Simulation summary

Ca3 Ni7 Si2 [C2/m], substitutional La impurity at the Ca site (LaCa) (16-fold site), 1 in every 9 substituted by r2SCAN → mean density of states in a window of roughly ±0.4 eV centred on E$_{F}$ 0.529 states/eV per atom
Nb5 Se2 [I4/mmm], substitutional Ta impurity at the Nb site (TaNb) (8-fold site), 1 in every 25 substituted by LDA+SOC → mean density of states in a window of roughly ±0.4 eV centred on E$_{F}$ 0.743 states/eV per atom
Mo2 Nb2 W3 [R$\bar{3}$m], neutral antisite W on the Mo sublattice (WMo), simulation box of 28 atoms by SCAN+rVV10 → mean density of states in a window of roughly ±0.4 eV centred on E$_{F}$ 0.442 states/eV per atom
Co2 Si2 Zr1 [I4/mmm], substitutional Be impurity at the Co site (BeCo), 1 in every 10 substituted by r2SCAN+rVV10 → ΔE$_{sub}$ 0.9 eV
Ba2 O18 Ru7 [P$\bar{1}$] by r2SCAN (remark: doubtful) → mean density of states in a window of roughly ±0.4 eV centred on E$_{F}$ 0.339 states/eV per atom, electron spin polarization in an energy window around E$_{F}$ -14.98 %, maximum spin magnetic moment on a single atom 1.286 Bohr magnetons
Cr2 Rh3 Zn1 (101) surface [P4/mmm], thickness t = 11.3 Å by r2SCAN → net magnetization 1.0 μB per atom
double perovskite MgLa$_{2}$TiO$_{6}$, substitutional Ce impurity at the La site (CeLa), 1 in every 8 substituted by r2SCANh → theoretical largest spacing between adjacent energy levels near the Fermi level 2.770 eV, theoretical energy of the lowest unoccupied state relative to the highest occupied state 1.845 eV, total magnetization of the cell 1 Bohr magnetons, maximum spin magnetic moment on a single atom 0.920 Bohr magnetons
ordered Hf$_{0.25}$Zr$_{0.75}$Se$_{1.5}$Te$_{0.5}$ [P3m1], substitutional Bi impurity at the Se site (BiSe) (site 2 of 6), 1 in every 18 substituted by HSE06+D3(BJ) → mean density of states in a window of roughly ±0.4 eV centred on E$_{F}$ 0.157 states/eV per atom
Sr2AgGe2 [C2/m], (010) surface, 9.3 Å film by HISS → electron work function 2.9 eV
Bi5 Sn2 Sr4 [P$\bar{1}$] by LDA → mean density of states in a window of roughly ±0.4 eV centred on E$_{F}$ 0.462 states/eV per atom
La2 Pd9 Zr1 [P4/mmm], neutral La interstitial (La$_\text{i}$), 24-atom host supercell, chemical potentials taken from the elemental phases by MACE-MPA-0 (machine-learned potential) → E$_{form}$ 3.8 eV
GeSe$_{2}$ (germanium diselenide) [I$\bar{4}$2d], neutral Ge vacancy (VGe), simulation box of 30 atoms by GW (G0W0 from PBEsol) → theoretical largest spacing between adjacent energy levels near the Fermi level 2.550 eV, theoretical energy of the lowest unoccupied state relative to the highest occupied state 2.550 eV [measured: undoped GeSe2 (amorphous): optical gap 2.24 eV (298 K, approximate)]
Co4 Ge6 Zr1 [I$\bar{4}$2m] by PBEsol (remark: without LO-TO splitting) → top zone-centre optical mode 337 1/cm
Bi3InSe6 [Cmc21], (110) surface, 8.9 Å film by PBEsol+D3(BJ) (remark: doubtful: it includes the strain energy of another functional's geometry) → E$_{surf}$ 0.6 J/m2
C1 Ge4 Sn3 (11$\bar{2}$0) surface [P3m1], thickness t = 4.0 Å by r2SCAN → mean nearest-neighbour distance 2.318 Å, slab thickness d between the centres of the outermost atoms 3.973 Å, minimum nearest-neighbour distance 1.855 Å
Al1 N3 Y2 [C2/m] by MACE-MPA-0 (machine-learned potential) → B$_{0}$ 152 GPa
C3 Nb2 V2 [C2/m], substitutional Cr impurity at the vanadium site (Cr$_\text{V}$), Cr doping level: 25% by PBEsol → mean density of states in a window of roughly ±0.4 eV centred on E$_{F}$ 0.487 states/eV per atom
ordered Sr$_{0.8}$Ca$_{0.2}$O (001) surface [I4/m], thickness t = 5.1 Å by WC (remark: doubtful) → theoretical direct gap E$_{g}$,dir 3.407 eV
NaLi2LaP2 [P-3m1], (11-20) surface, 10.7 Å film by HSE06 → theoretical E$_{gap}$ 1.6 eV
InGa3Se3S [Pm], sheet, 2 layers by r2SCAN+D3(BJ) (remark: doubtful) → electron affinity 3.7 eV
Mg1 Pd1 Y1 (001) surface [Pnma], thickness t = 17.1 Å by r2SCAN → electron work function 3.1 eV
Bi1 In2 P1 (110) surface [I$\bar{4}$2d], thickness t = 4.5 Å by HISS+SOC → theoretical direct gap E$_{g}$,dir 1.875 eV
Co8 Ni4 Pd3 Pt1 [P3m1] by EAM (force field) → elastic-constant Debye temperature T$_{D}$ 342.3 K
Al1 Ru6 Ti5 (001) surface [Immm], thickness t = 6.4 Å by PBEsol → electron work function 4.8 eV
Al5 Ga3 N7 P1 [P3m1], substitutional Er impurity at the Al site (ErAl) (site 2 of 5), 1 in every 15 substituted by HISS → theoretical energy of the lowest unoccupied state relative to the highest occupied state 0.000 eV
Mg3 Pt1 Si2 Y3 [P31m], substitutional Zn impurity at the Si site (ZnSi), 1 in every 12 substituted by r2SCAN+D3(BJ)-ATM+SOC → mean density of states in a window of roughly ±0.4 eV centred on E$_{F}$ 0.390 states/eV per atom
Sc4FeGa3 [P4/mmm], (110) surface, 4.5 Å film by PBEsol → E$_{surf}$ 1.4 J/m2
beta-cobalt aluminide by EAM (force field) → B$_{0}$ 131 GPa [measured: bulk modulus 162 GPa (CsCl type)]
LaScZnIn [P42/mmc] by r2SCAN → heat of formation -0.3 eV atom⁻¹
kotulskite (PdTe) [P63/mmc] by rSCAN → mean density of states in a window of roughly ±0.4 eV centred on E$_{F}$ 0.506 states/eV per atom
TiSn2S2Se4 [C2/m], sheet, 2 layers by r2SCAN+D3(BJ) → electron affinity 5.8 eV
O12 Y4 Zr3 (0001) surface [R$\bar{3}$], thickness t = 8.8 Å by r2SCAN → electron affinity 2.0 eV